DFT results

We ran r2SCAN on VC in Fm-3m (in tension along [100], other stresses relaxed) and found that its transverse strain along [010] at 1% tensile strain is -0.2 % and its transverse strain along [010] at 2.5% tensile strain is -0.4 %.
We ran r2SCAN on LiF in Fm-3m (in tension along [111], other stresses relaxed) and found that its strain perpendicular to both the pulling direction and [1-10] at 1% axial extension is -0.2 %, its strain perpendicular to both the pulling direction and [1-10] at 2.5% axial extension is -0.4 %, its strain perpendicular to both the pulling direction and [1-10] at 5% axial extension is -0.7 %, its strain perpendicular to both the pulling direction and [1-10] at 7.5% axial extension is -0.9 %, its strain perpendicular to both the pulling direction and [1-10] at 10% axial extension is -1.0 % and its strain perpendicular to both the pulling direction and [1-10] at 12.5% axial extension is -1.0 %.
We ran r2SCAN on niobium nitride in Fm-3m, no. 225 (constant hydrostatic P = 8 GPa, tension ∥ [100], other σij relaxed, σ and ε referenced to the state under P alone) (remark: in r2SCAN the structure is unstable, or nearly so, even before it's strained) and found that its transverse strain along [010] at 15% tensile strain is -2.4 % and its transverse strain along [010] at 17.5% tensile strain is -2.8 %.
When cobalt in P63/mmc, no. 194 (constant hydrostatic P = 4 GPa, tension ∥ [0001], other σij relaxed, σ and ε referenced to the state under P alone) is calculated with PBEsol (remark: past the first instability in PBEsol), the transverse strain along [2-1-10] at 27.5% tensile strain is -3.4 %, the transverse strain along [2-1-10] at 30% tensile strain is -3.6 %, the transverse strain along [2-1-10] at 32.5% tensile strain is -3.8 % and the transverse strain along [2-1-10] at 35% tensile strain is -3.8 %.
We ran r2SCAN on rhodium in Fm-3m, no. 225 (constant hydrostatic P = 4 GPa, tension ∥ [111], other σij relaxed, σ and ε referenced to the state under P alone) (remark: run without spin, though a magnetic state lies lower at the highest stress) and found that its strain perpendicular to both the pulling direction and [1-10] at 1% axial extension is -0.2 %, its strain perpendicular to both the pulling direction and [1-10] at 2.5% axial extension is -0.5 %, its strain perpendicular to both the pulling direction and [1-10] at 5% axial extension is -0.9 % and its strain perpendicular to both the pulling direction and [1-10] at 7.5% axial extension is -1.3 %.
We ran r2SCAN on indium arsenide in F-43m, no. 216 (constant hydrostatic P = 8 GPa, tension ∥ [111], other σij relaxed, σ and ε referenced to the state under P alone) and found that its strain perpendicular to both the pulling direction and [1-10] at 30% axial extension is -8.3 %.
We ran r2SCAN on germanium nitride in P63/m, no. 176 (β-Si3N4 type, [10-10] tension, other stress components relaxed) (remark: past the peak, where the crystal may have given way) and found that its strain perpendicular to both the pulling direction and [0001] at 23.1% axial extension is -11.1 %.
When an ordered substitutional alloy with Co occupying 1/16 of the Ru sites in ruthenium in P63/mmc, no. 194 (P-6m2 Ru15Co cell, zero net charge, [0001] tensile loading, transverse and shear stresses relaxed) is calculated with r2SCAN, the strain perpendicular to both the pulling direction and [2-1-10] at 1% axial extension is -0.2 %, the strain perpendicular to both the pulling direction and [2-1-10] at 2.5% axial extension is -0.5 %, the strain perpendicular to both the pulling direction and [2-1-10] at 5% axial extension is -0.9 %, the strain perpendicular to both the pulling direction and [2-1-10] at 7.5% axial extension is -1.3 %, the strain perpendicular to both the pulling direction and [2-1-10] at 8.8% axial extension is -1.5 % and the strain perpendicular to both the pulling direction and [2-1-10] at 9.3% axial extension is -1.6 %.
When an ordered substitutional alloy with Cd occupying 1/16 of the W sites in tungsten in Im-3m, no. 229 (W15Cd (Pm-3m), neutral cell, [100] uniaxial tension with lateral and shear stresses relaxed) is calculated with r2SCAN, the transverse strain along [010] at 15% tensile strain is -4.9 %, the transverse strain along [010] at 17.5% tensile strain is -5.8 %, the transverse strain along [010] at 18.8% tensile strain is -6.3 % and the transverse strain along [010] at 20% tensile strain is -6.9 %.
We ran r2SCAN on zinc oxide in P63mc, no. 186 (WZ, [2-1-13] tension, other σij = 0) and found that its strain perpendicular to both the pulling direction and [01-10] at 20.6% axial extension is -16.6 %.
When tantalum nitride in P-62m, no. 189 (ε phase, uniaxial tension along [0001], other stresses relaxed) is calculated with r2SCAN, the transverse strain along [2-1-10] at 1% tensile strain is -0.2 %, the transverse strain along [2-1-10] at 2.5% tensile strain is -0.5 %, the transverse strain along [2-1-10] at 5% tensile strain is -1.0 %, the transverse strain along [2-1-10] at 7.5% tensile strain is -1.5 %, the transverse strain along [2-1-10] at 10% tensile strain is -2.0 % and the transverse strain along [2-1-10] at 12.5% tensile strain is -2.4 %.
We ran r2SCAN on CoSi in P213 (B20 structure, in tension along [100], other stresses relaxed) and found that its strain perpendicular to both the pulling direction and [010] at 1% axial extension is -0.3 %, its strain perpendicular to both the pulling direction and [010] at 2.5% axial extension is -0.7 %, its strain perpendicular to both the pulling direction and [010] at 5% axial extension is -1.2 %, its strain perpendicular to both the pulling direction and [010] at 7.5% axial extension is -1.7 %, its strain perpendicular to both the pulling direction and [010] at 10% axial extension is -2.2 % and its strain perpendicular to both the pulling direction and [010] at 12.5% axial extension is -2.6 %.